Calculated properties

Task: estimate the collision-limit rate theory on CCSD(T)//ωB97X-D3(BJ) result for the gas-phase formation of NbH2F3 and AlH2F from NbHF4 and AlH3 via ligand exchange (remark: not checked against measurements; no saddle was found, and the real rate may be far lower; the pair may be trapped as a complex).
Answer: decadic logarithm of an upper limit on the reaction rate constant in cm³ per molecule per second at 100 °C in the high-pressure limit -9.4, decadic logarithm of an upper limit on the reaction rate constant in cm³ per molecule per second at 200 °C in the high-pressure limit -9.3, decadic logarithm of an upper limit on the reaction rate constant in cm³ per molecule per second at 300 °C in the high-pressure limit -9.3 and decadic logarithm of an upper limit on the reaction rate constant in cm³ per molecule per second at 400 °C in the high-pressure limit -9.2

Q: What does collision-limit rate theory on r2SCAN-D4//ωB97X-D3(BJ) give for the gas-phase formation of CuCl and BCl2I from CuI and BCl3 via ligand exchange (remark: not checked against measurements; no saddle was found, and the real rate may be far lower)?
A: The decadic logarithm of an upper limit on the reaction rate constant in cm³ per molecule per second at 100 °C in the high-pressure limit is -18.8, the decadic logarithm of an upper limit on the reaction rate constant in cm³ per molecule per second at 200 °C in the high-pressure limit is -16.7, the decadic logarithm of an upper limit on the reaction rate constant in cm³ per molecule per second at 300 °C in the high-pressure limit is -15.3 and the decadic logarithm of an upper limit on the reaction rate constant in cm³ per molecule per second at 400 °C in the high-pressure limit is -14.3.

Task: estimate the collision-limit rate theory on r2SCAN-D4//ωB97X-D3(BJ) result for the gas-phase formation of Ti(CH3)Cl2I and AlClI2 from Ti(CH3)Cl3 and AlI3 via ligand exchange (remark: not checked against measurements; no saddle was found, and the real rate may be far lower).
Answer: decadic logarithm of an upper limit on the reaction rate constant in cm³ per molecule per second at 100 °C in the high-pressure limit -9.8, decadic logarithm of an upper limit on the reaction rate constant in cm³ per molecule per second at 200 °C in the high-pressure limit -9.7, decadic logarithm of an upper limit on the reaction rate constant in cm³ per molecule per second at 300 °C in the high-pressure limit -9.7 and decadic logarithm of an upper limit on the reaction rate constant in cm³ per molecule per second at 400 °C in the high-pressure limit -9.6

Task: estimate the collision-limit rate theory on r2SCAN-D4//ωB97X-D3(BJ) result for the gas-phase formation of ZrH2Cl2 and BH2Cl from ZrHCl3 and BH3 via ligand exchange (remark: not checked against measurements; no saddle was found, and the real rate may be far lower; the pair may be trapped as a complex).
Answer: decadic logarithm of an upper limit on the reaction rate constant in cm³ per molecule per second at 100 °C in the high-pressure limit -24.6, decadic logarithm of an upper limit on the reaction rate constant in cm³ per molecule per second at 200 °C in the high-pressure limit -21.1, decadic logarithm of an upper limit on the reaction rate constant in cm³ per molecule per second at 300 °C in the high-pressure limit -18.8 and decadic logarithm of an upper limit on the reaction rate constant in cm³ per molecule per second at 400 °C in the high-pressure limit -17.2

Task: estimate the collision-limit rate theory on ωB97M-V//ωB97X-D3(BJ) result for the reaction of Ti(CH3)Cl3 with HCOOH to form Ti(HCOO)(CH3)Cl2 and HCl in the gas phase (remark: this method missed its lab check on rates; no saddle was found, and the real rate may be far lower; a second search found a slower path, over a saddle).
Answer: decadic logarithm of an upper limit on the reaction rate constant in cm³ per molecule per second at 100 °C in the high-pressure limit -12.2, decadic logarithm of an upper limit on the reaction rate constant in cm³ per molecule per second at 200 °C in the high-pressure limit -11.7, decadic logarithm of an upper limit on the reaction rate constant in cm³ per molecule per second at 300 °C in the high-pressure limit -11.4 and decadic logarithm of an upper limit on the reaction rate constant in cm³ per molecule per second at 400 °C in the high-pressure limit -11.2

Q: What does collision-limit rate theory on PBE0-D3(BJ)//ωB97X-D3(BJ) give for the reaction of Sc(CH3O)2Cl with CH3OH to form Sc(CH3O)3 and HCl in the gas phase (remark: the same calculation in ωB97M-V missed its lab check on rates; no saddle was found, and the real rate may be far lower)?
A: The decadic logarithm of an upper limit on the reaction rate constant in cm³ per molecule per second at 100 °C in the high-pressure limit is -16.7, the decadic logarithm of an upper limit on the reaction rate constant in cm³ per molecule per second at 200 °C in the high-pressure limit is -15.3, the decadic logarithm of an upper limit on the reaction rate constant in cm³ per molecule per second at 300 °C in the high-pressure limit is -14.3 and the decadic logarithm of an upper limit on the reaction rate constant in cm³ per molecule per second at 400 °C in the high-pressure limit is -13.7.

Task: estimate the collision-limit rate theory on r2SCAN-D4//ωB97X-D3(BJ) result for the gas-phase formation of Hf(C2H5)3F and Zn(C2H5)F from Hf(C2H5)2F2 and Zn(C2H5)2 via ligand exchange (remark: not checked against measurements; no saddle was found, and the real rate may be far lower; one step's saddle wasn't found in DFT).
Answer: decadic logarithm of an upper limit on the reaction rate constant in cm³ per molecule per second at 100 °C in the high-pressure limit -27.4, decadic logarithm of an upper limit on the reaction rate constant in cm³ per molecule per second at 200 °C in the high-pressure limit -23.7, decadic logarithm of an upper limit on the reaction rate constant in cm³ per molecule per second at 300 °C in the high-pressure limit -21.3 and decadic logarithm of an upper limit on the reaction rate constant in cm³ per molecule per second at 400 °C in the high-pressure limit -19.5

Q: What does collision-limit rate theory on ωB97M-V//ωB97X-D3(BJ) give for the gas-phase protolysis Sn(CH3O)Cl + CH3OH → Sn(CH3O)2 + HCl (remark: this method missed its lab check on rates; no saddle was found, and the real rate may be far lower)?
A: The decadic logarithm of an upper limit on the reaction rate constant in cm³ per molecule per second at 100 °C in the high-pressure limit is -19.6, the decadic logarithm of an upper limit on the reaction rate constant in cm³ per molecule per second at 200 °C in the high-pressure limit is -17.7, the decadic logarithm of an upper limit on the reaction rate constant in cm³ per molecule per second at 300 °C in the high-pressure limit is -16.3 and the decadic logarithm of an upper limit on the reaction rate constant in cm³ per molecule per second at 400 °C in the high-pressure limit is -15.4.